First-principles data

PET-MAD-S 1.6 (machine-learned potential) gives Rb₂PdAsP (space group P2₁/m) ((001) biaxial strain, ε = +1.2%) an elastic strain energy of 0.647 meV/atom and a ⟨σ_∥⟩ (tension positive) of 0.307 GPa. r2SCAN meta-GGA predicts that Ca3WO6 (space group P21/c) (+0.75% shear strain between [100] and [010]) has an elastic strain energy of 0.164 meV/atom and a σ_shear of 0.547 GPa. WC predicts that zinc-blende beryllium oxide ((001) biaxial strain, ε = -3%) has an elastic strain energy of 14.99 meV/atom and a ⟨σ_∥⟩ (tension positive) of -11.91 GPa. MACE-MPA-0 (machine-learned potential) predicts that rhombohedral BaTiO3 (space group R3m) (-1.6% biaxial strain in the (11-20) plane) has an elastic strain energy of 5.387 meV/atom and a ⟨σ_∥⟩ (tension positive) of -4.195 GPa. GGA-PBEsol predicts that ScAgSe2 (space group R3m) (+3% uniaxial strain along [0001], other dimensions held) has an elastic strain energy of 8.618 meV/atom and an applied uniaxial stress (σ > 0 for tension) of 3.897 GPa. GGA-PBEsol predicts that NiCuSn4 (space group P4/mmm) (+3.6% shear strain between [110] and [001]) (remark: doubtful) has an elastic strain energy of 2.040 meV/atom. GGA-PBEsol gives Sc₂AlN₃ (space group I4/mmm) ((001) plane strained biaxially by +2%, remaining dimensions unchanged) an elastic strain energy of 12.25 meV/atom and a ⟨σ_∥⟩ (tension positive) of 9.093 GPa. SCAN+rVV10 predicts that monoclinic indium germanate (shear strain of +2.4% between the [100] and [010] directions) has an elastic strain energy of 0.317 meV/atom and a σ_shear of 1.087 GPa. revTPSS gives AcScTeO₆ (space group P312) (under uniaxial strain of -1% in the [0001] direction) an elastic strain energy of 0.633 meV/atom and an applied uniaxial stress (σ > 0 for tension) of -1.048 GPa. SG4 predicts that Pb₃CdS₂Se₂ (space group R3m) (shear strain of +1.2% between the [112̄0] and [11̄00] directions) has an elastic strain energy of 0.263 meV/atom and a σ_shear of 0.280 GPa. OFR2 gives ordered Si₀.₅Sn₀.₅ (space group Pmma) ((001) biaxial strain, ε = +2.4%) an elastic strain energy of 10.30 meV/atom and a ⟨σ_∥⟩ (tension positive) of 2.328 GPa. SOGGA gives PoO₂ (polonium dioxide) (space group Fm3̄m) ((001) biaxial strain, ε = +2%) an elastic strain energy of 11.89 meV/atom and a ⟨σ_∥⟩ (tension positive) of 7.279 GPa.